DFT results

crystal & system & method & mean anion shift relative to the cation sublattice [Å] & effective anion charge averaged over the switching path [e] \\
\hline
polar orthorhombic Hf0.5Zr0.5O2 (space group 29) with cation-site Y at 6.25% and compensating O vacancies on 1.56% of the O sublattice & (111) film with ε_xx = ε_yy = 0% in the film plane, one Hf15Zr15Y2O63 SQS supercell, homogeneous reversal via space group Pbcm, O atoms traversing the cation planes & r2SCAN+rVV10 & 0.707 & -2.02 \\
polar orthorhombic (Pca21) HfO2 & (011)-oriented film under -3% epitaxial (biaxial) strain, coherent switching in which polar and spacer layers interchange & r2SCAN+rVV10 & 0.604 & -1.99 \\
polar orthorhombic (Pca21) Hf0.5Zr0.5O2 with Si on 6.25% of the cation sites & Hf15Zr15Si2O64 SQS (one configuration), (111) film strained biaxially by -2%, collective polarization reversal with role reversal of polar and spacer layers & r2SCAN+rVV10 & 0.435 & -1.93 \\
polar orthorhombic Hf0.5Zr0.5O2 (space group 29) with cation-site Mg at 3.12% and compensating O vacancies on 1.56% of the O sublattice & (111) film with ε_xx = ε_yy = +1% in the film plane, one Zr16Hf15MgO63 SQS supercell, homogeneous reversal via space group Pbcm, O atoms traversing the cation planes & r2SCAN+rVV10 & 0.725 & -2.01 \\